HSE06 gives Fe at an interstitial site in monoclinic HfO2 (net charge +2, total spin 2, approximate point group Ci) a net spin on all the Fe atoms of 3.62 electrons, a net spin on all the Hf atoms of -0.03 electrons and a net spin on all the O atoms of 0.42 electrons. r2SCAN ΔSCF on r2SCAN+rVV10 geometries predicts that a Cl atom (bonded to Si; one of 2 alike) of intact adsorbed SiCl4 on bare RuAl(110) surface (1.00 nm⁻² coverage) (remark: not checked against measurements; at best metastable, as a reacted form is lower; a charge-transfer final state, so the main line may lie higher) has a core-level Cl 2p3/2 binding-energy shift (relative to Cl bonded to Si in gaseous SiCl4, after adding the adsorbate-free surface's work function) of -1.09 eV and a final-state (screening) part of the Cl 2p3/2 shift (relative to Cl bonded to Si in gaseous SiCl4, after adding the adsorbate-free surface's work function) of -1.96 eV. B3LYP-D4/C-PCM predicts that the second transition state in the aqueous cleavage of the Si-B bond of Si(OH)3-BH3⁻ (a cluster model of boron-doped silicon) by water (3 further explicit waters, in pure water, direct path with no adduct; at this point: 2 H transfers) has a Si-B distance (bond to the leaving group) of 2.206 Å and a magnitude of the imaginary frequency of 896 cm-1. RPBE//rev-vdW-DF2 predicts that Mo(C6H6)(CO) adsorbed on Mo(110) precovered with 8.0 O per nm² (1.12 nm² cell) (remark: the same calculation in rev-vdW-DF2 missed its lab check on clean surfaces; the layer rearranges into a higher form than its reference, and a lower one may exist; close to its periodic image, so may depend on the cell's size; it binds differently on the clean surface) has a change in adsorption energy from the clean surface (positive if weaker) of 1.01 eV. rev-vdW-DF2 predicts that the band of the free N-H stretch of hydrogen-bonded NH2 bonded to Hf and Si (one mode per cell) at the reacting site after the step N-HfCl3* + NH3 → N-HfCl2(NH2)* + HCl (earlier: HfCl4 binds at N-H and loses Cl as HCl) on β-Si3N4(0001) covered with NH2 (6.0 nm⁻²) and NH (6.0 nm⁻²) (1.5 nm² per periodic cell) (remark: such values missed their lab check in r2SCAN+rVV10; the product may have lower forms) has a harmonic wavenumber of 3337 cm-1. r2SCAN+rVV10 predicts that the tetragonal (P42/nmc) phase of ZrO2 doped with La on 18.8% of cation sites, with 4.69% of the O sites vacant for charge compensation (cell and ions relaxed to zero stress, single Zr26La6O61 SQS cell) (remark: this method missed its lab check; the tetragonal cell is distorted, and is tetragonal only on average; nearer to cubic than to tetragonal) has an energy relative to the monoclinic phase of -106.8 meV per formula unit. harmonic transition-state theory on r2SCAN+rVV10//rev-vdW-DF2 predicts that the reaction Ru(Me-amd)* → Ru* + Me-amd* on Ru(10-11) (Me-amd: N,N'-dimethylacetamidinate) (remark: the same calculation in rev-vdW-DF2 missed its lab check on barriers) has a log10 of the forward rate constant in s⁻¹ (200 °C) of 8.1, a log10 of the forward rate constant in s⁻¹ (300 °C) of 9.1, a log10 of the forward rate constant in s⁻¹ (400 °C) of 9.8 and a log10 of the backward rate constant in s⁻¹ (300 °C, per site at unit coverages) of 6.2. PBEsol gives randomly distributed substitutional Al on Ti sites in Al3Ti (I4/mmm) (D0_22 phase, defects on 12% of Ti sites, or 3.1 per 100 total sites) a root-mean-square displacement of the atoms from their lattice sites of 0.05 Å and a largest principal strain against the perfect crystal at equal volume (in any cell, uncertain by up to 2 points) of 1.4 %. B2GP-PLYP-D3(BJ)//ωB97X-D3(BJ) predicts that the gas-phase dissociative electron attachment e⁻ + AsH2(SMe) → AsH2 + SMe⁻ (remark: not checked against measurements) has a thermochemical threshold energy at 0 K of 0.69 eV. r2SCAN gives interstitial H (charge 0; as H on metal; nearest metals Zn at 1.7 Å, Zn at 1.9 Å, In at 2.7 Å, Ga at 3.1 Å and In at 3.3 Å) in amorphous In-Ga-Zn oxide (In:Ga:Zn = 3:1:2) (remark: not checked against measurements; a learned potential made the glass; the structure isn't a minimum in HSE06; this form is never the stable one in HSE06) a standard deviation of the whole ESR pattern from In, Ga and H hyperfine splittings of 16.0 mT, a standard deviation of the whole ESR pattern from In, Ga and H hyperfine splittings (without the nucleus that adds most) of 6.2 mT and a participation ratio of the spin (as a share of a cell of about 170 atoms) of 0.037. r2SCAN+rVV10//rev-vdW-DF2 predicts that CH3 overlayer on RhAl(110) with both Al and Rh exposed (slab cell with a surface area of 1.01 nm²) (remark: not checked against measurements; the surface itself rearranges; a forced packing, past saturation; may be far too high, as forms that rebuild the surface were set aside) has a mean adsorption energy per adsorbate (negative if bound) (12.9 per nm²) of -0.88 eV. r2SCAN predicts that P21/m AuAl(010) with one adsorbed N atom per cell (160 Å² surface cell, cell with β = 92°) has a mean Al-N bond length between added atoms and the substrate of 1.85 Å. ωB97M-V/SMD//B3LYP-D4 gives the aqueous cleavage of the Si-O bond of Si(OSiH3)F2-OSiH3 (a cluster model of SiO2) by HF (6 further explicit waters, etchant at 1 mol/L, associative path) (remark: this method missed its lab check) a gas-phase electronic part of the Gibbs energy barrier at 25 °C of 29.2 kJ/mol, a continuum solvation part of the Gibbs energy barrier at 25 °C of -70.7 kJ/mol, a zero-point part of the Gibbs energy barrier at 25 °C of 13.6 kJ/mol, a thermal enthalpy part of the Gibbs energy barrier at 25 °C of -7.1 kJ/mol and an entropic (-TΔS) part of the Gibbs energy barrier at 25 °C of 76.0 kJ/mol. r2SCAN+rVV10 predicts that one He atom in amorphous Nb2O5 (at one cell's bottleneck, in a ring of 7 Nb and 7 O atoms, centred 1.98 Å from the nearest atom of the undisturbed glass, closest contact He to O 2.12 Å) (remark: a learned potential made the glass) has a length of the hop over the barrier of 4.5 Å, a largest net move of an atom of the glass in the hop over the barrier of 0.1 Å, a barrier of that single hop from its shallower side (at coarser settings) of 0.64 eV and a barrier of that single hop from its deeper side (at coarser settings) of 0.76 eV. HSE06 on r2SCAN geometries gives a Ga atom (neighbours O at 1.82, 1.83, 1.88 and 1.91 Å; nearest metal Zn at 3.03 Å; 4.11 Å from the defect) at an O vacancy holding one H (charge 0; as H on metal; the missing O was bonded to 1 Ga and 3 Zn; nearest metals Zn at 2.0 Å, Zn at 2.0 Å, Ga at 2.0 Å, Zn at 2.1 Å and Zn at 3.6 Å) in non-crystalline Ga-Zn oxide of metal composition Ga:Zn = 1:1 (remark: not checked against measurements; a learned potential made the glass; this method's Ga and In couplings were 30 to 70% too small in two measured radicals; the isotropic part lacks core polarization; this form is never the stable one in HSE06) an isotropic ⁶⁹Ga hyperfine coupling of 61.8 MHz, a principal ⁶⁹Ga hyperfine value (smallest in size) of 57.2 MHz, a principal ⁶⁹Ga hyperfine value (middle in size) of 57.7 MHz and a principal ⁶⁹Ga hyperfine value (largest in size) of 70.6 MHz. PBEsol (partly with r2SCAN force constants) + T-matrix and Boltzmann transport gives interstitial F in ZnInGaO4 (R3m) (ordered model, charge -1, no free-carrier scattering, 1e20 defects/cm³, 300 K, relaxation-time approximation) (remark: the same calculation in r2SCAN missed its lab check on dopants that give free carriers; the defect's scattering is probably a little low; the real, disordered material conducts heat much less well) a phonon frequency (below which 50% of the heat is carried) of 1.4 THz and a phonon mean free path (below which 50% of the heat is carried) of 230 nm. r2SCAN-D4//PBE0-D3(BJ) predicts that the gas-phase reaction SiMe3(OMe) → SiHMe3 + HCHO (remark: not checked against measurements) has a reaction enthalpy at 298 K of 196.1 kJ/mol. r2SCAN gives an O self-interstitial in bixbyite In2O3 (Ia-3) (charge -2, atom: In with 7 O at 2.14 to 2.38 Å, 2.1 Å from the defect) a Bader charge of In (ground state) of 1.96 e and a change in the Bader charge of In (from the perfect crystal) of 0.03 e. scalar-relativistic ωB97M-V gives an isolated system of one neutral iodine atom and one neutral rhenium atom (lowest electronic state found, head-on collision, vs. center-of-mass energy) (remark: not checked against measurements) a distance of closest approach (at 300 eV) of 1.013 Å, a distance of closest approach (at 1000 eV) of 0.756 Å and a distance of closest approach (at 3000 eV) of 0.557 Å. CCSD(T)//ωB97X-D3(BJ) predicts that the gas-phase dissociative electron attachment e⁻ + NEt3 → CH3CH2N(CH2)CH2CH3⁻ + CH3 (parent molecule: triethylamine) (remark: not checked against measurements) has a thermochemical threshold energy at 0 K of 3.46 eV. HSE06 on r2SCAN geometries gives an O atom (bonded to 2 In and 2 Zn; 2.44 Å from the defect) at an O vacancy holding two H (charge 0; as two H on metals; the missing O was bonded to 1 In, 1 Ga and 2 Zn; nearest metals In at 1.9 Å, Ga at 2.0 Å, Zn at 2.1 Å, Zn at 2.2 Å and Zn at 3.6 Å) in a-In–Ga–Zn–O with cation ratio In:Ga:Zn = 2:1:1 (remark: such values missed their lab check; a learned potential made the glass) a quadrupole coupling C_Q of ¹⁷O of -1.90 MHz. r2SCAN+rVV10 gives Hf(NMe2)4 adsorbed on Si0.5Ge0.5(100), with OH on each dimer's Si and H on its Ge, on alternate sides of the row (coverage 0.82 × 10¹⁴ cm⁻², molecular state) (remark: one random arrangement of the alloy; at best metastable, as a reacted form is lower in r2SCAN+rVV10) a shortest bond from adsorbate Hf to surface O of 2.19 Å, a shortest bond from adsorbate N to surface Si of 1.90 Å, a largest change in Hf-N bond length on adsorption of 0.270 Å and a largest change in C-N bond length on adsorption of 0.037 Å. HSE06-D3//r2SCAN+rVV10 gives pyrrole adsorbed on 4H-SiC(0001), with one OH on each top Si atom (coverage 1.02 × 10¹⁴ cm⁻², molecular state) (remark: not checked against measurements; an idealized termination) an adsorption energy (negative if bound) of -0.45 eV. r2SCAN+rVV10 gives MoCl5 adsorbed on bare W(110) (coverage 0.88 per nm², intact) (remark: at best metastable, as a reacted form is lower in r2SCAN+rVV10) a shortest bond from adsorbate Cl to surface W of 2.41 Å, a shortest bond from adsorbate Mo to surface W of 2.63 Å and a largest change in Mo-Cl bond length on adsorption of 0.365 Å. transition-state theory on rev-vdW-DF2//r2SCAN+rVV10 predicts that the reaction O-[C6H12BO2]* + MoCl5 → O-MoCl4* + [C6H12BO2]Cl at a full inhibitor layer of pinacolborane (bound by HBpin + H* → BC6H12O2* + H2; 2.8 per nm²) on amorphous SiO2 with 4.1 OH per nm² (1.45 nm² cell, gas at 10 Pa) (remark: not checked against measurements; one patch of a glass that a learned potential made; the reference layer relaxed to a lower form; the slab has a lower form; with estimated vibrations) has a Arrhenius activation energy of the reaction from the adsorbed state (400 °C) of 2.16 eV, a log10 of the rate constant of the reaction from the adsorbed state in s⁻¹ (400 °C) of -4.0, a log10 of the reverse rate constant in s⁻¹ (400 °C) of 8.0 and a log10 of the reaction probability per collision (400 °C) of -17.2. r2SCAN on r2SCAN+rVV10 geometries gives a C atom (bonded to 3 H and C) of intact adsorbed HNEtMe on bare NiAl(110) surface (1.08 nm⁻² coverage) (remark: the hole is probably overscreened in this small cell; a charge-transfer final state, so the main line may lie higher) a Bader charge of C (with the core hole, counting its charge) of -1.15 e and an adsorbate's gain of Bader electrons with the core hole (which overstates the charge transfer) of 0.47. ωB97M-V//ωB97X-D3(BJ) gives Fe(CO)4⁺ formation via neutral loss of PH3 from Fe(CO)4(PH3)⁺ in the gas phase (remark: not checked against measurements; far from the other functionals; the double hybrid and the other functionals disagree; a ground state's spin is unsure) a dissociation energy at 0 K of 1.32 eV. ωB97X-D3(BJ) predicts that gaseous BHBr2⁻ (doublet, anion of: dibromoborane) has a harmonic wavenumber (mode 1 of 6 in ascending order) of 144 cm-1, a harmonic wavenumber (mode 2 of 6 in ascending order) of 489 cm-1, a harmonic wavenumber (mode 3 of 6 in ascending order) of 560 cm-1, a harmonic wavenumber (mode 4 of 6 in ascending order) of 692 cm-1, a harmonic wavenumber (mode 5 of 6 in ascending order) of 955 cm-1 and a harmonic wavenumber (mode 6 of 6 in ascending order) of 2565 cm-1. B3LYP-D4/C-PCM with 12 explicit outer waters gives the aqueous [TeF6]²⁻ ion (octahedral coordination, spin singlet) a mean bond length from Te to F of 2.124 Å, a number of hydrogen bonds donated to the outer waters of 0.00 and a number of hydrogen bonds accepted from the outer waters of 7. optB86b-vdW on r2SCAN geometries predicts that a neutral vacant C site in CMo (P-6m2) (chemical-potential range limited by precipitation of the pure elements or by vacancies forming spontaneously, without other compounds as competing phases) (remark: not checked against measurements) has a formation energy (Mo-rich) of 1.67 eV and a formation energy (C-rich) of 2.12 eV. r2SCAN+rVV10//rev-vdW-DF2 gives Al(acac)Cl2 adsorbed on Al-terminated θ-CuAl2(001) (acac: acetylacetonate) (remark: the same calculation in rev-vdW-DF2 missed its lab check on binding energies; an adsorbate has partly split) a harmonic free energy of adsorption at 10 Pa (200 °C) of -0.56 eV, a harmonic free energy of adsorption at 10 Pa (300 °C) of -0.25 eV and a harmonic free energy of adsorption at 10 Pa (400 °C) of 0.06 eV. r2SCAN+rVV10 gives one Xe atom in amorphous carbon hydrogenated to 36 at.% H (model composition C96H54) (energetically preferred site in one glass model, centered 2.33 Å from the nearest atom of the unperturbed network, closest approach Xe–H at 2.45 Å) (remark: not checked against measurements; the glass is a bond-switching model) a solution energy (from the free gas, negative if bound) of 1.17 eV and a zero-point correction to the solution energy of 0.02 eV.